First-principles data

Calculations on Z-phase NbCrN (shear strain of +4.5% between the [100] and [001] directions) with SOGGA yield an average DOS within approximately ±0.2 eV of the Fermi level of 0.377 states/eV per atom, a strain-induced change in total energy of 9.077 meV atom⁻¹ and a σ_shear of 5.932 GPa. With MS-B86bl, we obtain for Zn3Cd [Pm-3m, #221] an average DOS within approximately ±0.2 eV of the Fermi level of 0.319 states/eV per atom. Calculations on TeSe2 [C2, #5] (-2.25% biaxial strain in (010), no Poisson relaxation) with r²SCAN+D3(BJ) (remark: doubtful: two programs disagree under rev-vdW-DF2) yield a calculated energy band gap of 0.67 eV. With rSCAN, we obtain for Rb2ZnCl4 [I4/mmm] (remark: doubtful: it includes the strain energy of another functional's geometry) a formation energy of -1.86 eV atom⁻¹. Calculations on LaCo2Al [R-3m, #166] (lattice parameters set to LaPd2Al values) with HSE12s yield a calculated energy band gap of 0.00 eV. Calculations on Sc2MnIr2Sn [P-3m1, #164] with GGA-PBEsol (remark: without LO-TO splitting) yield a maximum zone-center phonon frequency (no LO-TO splitting) of 265 cm-1. Calculations on Sc2HfIr3 [P2/m, #10] with GGA-PBEsol yield an average DOS within approximately ±0.4 eV of the Fermi level of 0.417 states/eV per atom. Calculations on SrTlAlTeSe3 [Aem2, #39] with GGA-PBEsol (remark: doubtful: the gap is so narrow that the bands may be crossed or inverted) yield a calculated energy band gap of 0.08 eV. With GGA-PBEsol, we obtain for Y3TeS2 [P-3m1, #164] a formation energy of -1.89 eV atom⁻¹. With GGA-PBEsol, we obtain for CaPt3Al2 [P6/mmm, #191] a K0 of 147 GPa. With TPSS, we obtain for In4Se5S [Pm, #6] an electron effective mass m* of 0.15 m0. With PET-OMAD-S (machine-learned potential), we obtain for BaPtInSn2 [Imm2, #44] (-1.6% biaxial strain parallel to (001)) (remark: without LO-TO splitting) a maximum zone-center phonon frequency (no LO-TO splitting) of 176 cm-1. Calculations on LaZnGa [Ima2, #46] with GGA-PBEsol yield a lowest ω_opt(Γ) (< 0 if imaginary) of 65.50 cm-1, a total EPC strength λ of 0.273 and an electron mean free path λ (300 K) of 6.863 nm. Calculations on cesium hexachloroniobate(V) [R-3m, #166] with r²SCAN+D3(BJ) yield an electron effective mass m* of 1.10 m0. With rVV10, we obtain for CdSn2O2Br2 [C2/m, #12] a V/N of 23.1 Å^3/atom. Calculations on Sr2BiTaO6 [C2/m] with MACE-MPA-0 (machine-learned potential) yield a Voigt–Reuss–Hill shear modulus of 46.31 GPa, an E_VRH of 123.6 GPa, a frequency of the highest optical mode at Γ in the computed cell of 705.0 cm-1, a Poisson's ratio (Hill) of 0.335, an aggregate compressional wave velocity VP of 5.094 km/s and a vt (polycrystal) of 2.538 km/s. With LDA, we obtain for SnIn4S7 [P-3m1, #164] a V/N of 21.3 Å^3/atom. With BEEF-vdW, we obtain for Au5Ge [C2/m, #12] (remark: doubtful: it relaxed to a cell whose proportions differ from the given one's by over 8%) a V/N of 18.8 Å^3/atom. With r²SCAN, we obtain for BeMg3SeTeS2 [Cm] (-1.6% uniaxial strain along [010]) a lowest ω_opt(Γ) (< 0 if imaginary) of 65.45 cm-1, a mean clamped-ion dielectric constant of 4.583 and a directionally averaged long-wavelength refractive index of 2.141. Calculations on Cu2ZnTiS4 [I-42m, #121] with r²SCAN yield a V/N of 18.8 Å^3/atom. With OFR2, we obtain for Ta5Zn [P-62m, #189] a formation energy of 0.23 eV atom⁻¹. With r²SCAN, we obtain for MgZn3S2Te2 [C2, #5] (+0.8% [100] uniaxial strain) a V/N of 24.7 Å^3/atom. With GGA-PBEsol, we obtain for CdZn4Se2Te3 [R3m, #160] (-2% [1-100] uniaxial strain) a strain-induced change in total energy of 2.025 meV atom⁻¹ and a tension-positive uniaxial stress of -1.205 GPa. Calculations on Ba2TiOS3 [Immm, #71] with PBEsol+U yield a K0 of 74 GPa.